{"compound": "Ag2Cr3TaS8", "space_group": "P2221", "method": "r2SCAN", "remark": "metallic, and in good metals electrons carry most of the heat", "Pugh's ductility index (B/G)": 3.09, "longitudinal sound velocity [km s⁻¹]": 4.84, "shear sound velocity [km s⁻¹]": 2.30, "average acoustic velocity [km s⁻¹]": 2.59, "ΘD [K]": 287, "minimal lattice thermal conductivity (k_min) [W m⁻¹ K⁻¹]": 0.73}
{"compound": "MgRu4Si3", "space_group": "P4/mmm", "method": "r2SCAN", "remark": "metallic, and in good metals electrons carry most of the heat", "Pugh's ductility index (B/G)": 1.94, "longitudinal sound velocity [km s⁻¹]": 6.99, "shear sound velocity [km s⁻¹]": 3.86, "average acoustic velocity [km s⁻¹]": 4.30, "ΘD [K]": 549, "minimal lattice thermal conductivity (k_min) [W m⁻¹ K⁻¹]": 1.5}
{"compound": "Rb2LiVO4", "space_group": "Cmc21", "method": "r2SCAN", "Pugh's ductility index (B/G)": 3.98, "longitudinal sound velocity [km s⁻¹]": 3.75, "shear sound velocity [km s⁻¹]": 1.63, "average acoustic velocity [km s⁻¹]": 1.84, "ΘD [K]": 213, "minimal lattice thermal conductivity (k_min) [W m⁻¹ K⁻¹]": 0.59}
{"compound": "Pd2Te2Se", "space_group": "P21/m", "method": "r2SCAN", "remark": "metallic, and in good metals electrons carry most of the heat", "Pugh's ductility index (B/G)": 3.41, "longitudinal sound velocity [km s⁻¹]": 3.43, "shear sound velocity [km s⁻¹]": 1.58, "average acoustic velocity [km s⁻¹]": 1.78, "ΘD [K]": 186, "minimal lattice thermal conductivity (k_min) [W m⁻¹ K⁻¹]": 0.45}
{"compound": "AgS2O7", "space_group": "P-1", "method": "r2SCAN", "Pugh's ductility index (B/G)": 3.02, "longitudinal sound velocity [km s⁻¹]": 3.80, "shear sound velocity [km s⁻¹]": 1.82, "average acoustic velocity [km s⁻¹]": 2.05, "ΘD [K]": 246, "minimal lattice thermal conductivity (k_min) [W m⁻¹ K⁻¹]": 0.67}
{"compound": "BaMgPt", "space_group": "P4/nmm", "method": "r2SCAN", "remark": "metallic, and in good metals electrons carry most of the heat", "Pugh's ductility index (B/G)": 2.01, "longitudinal sound velocity [km s⁻¹]": 2.74, "shear sound velocity [km s⁻¹]": 1.50, "average acoustic velocity [km s⁻¹]": 1.67, "ΘD [K]": 166, "minimal lattice thermal conductivity (k_min) [W m⁻¹ K⁻¹]": 0.35}
{"compound": "Ba3LaRhO6", "space_group": "R-3c", "method": "r2SCAN", "Pugh's ductility index (B/G)": 2.09, "longitudinal sound velocity [km s⁻¹]": 5.00, "shear sound velocity [km s⁻¹]": 2.70, "average acoustic velocity [km s⁻¹]": 3.02, "ΘD [K]": 351, "minimal lattice thermal conductivity (k_min) [W m⁻¹ K⁻¹]": 0.88}
{"compound": "Nb4WMo5", "space_group": "P4/mmm", "method": "r2SCAN", "remark": "metallic, and in good metals electrons carry most of the heat", "Pugh's ductility index (B/G)": 2.63, "longitudinal sound velocity [km s⁻¹]": 5.87, "shear sound velocity [km s⁻¹]": 2.95, "average acoustic velocity [km s⁻¹]": 3.31, "ΘD [K]": 387, "minimal lattice thermal conductivity (k_min) [W m⁻¹ K⁻¹]": 1.0}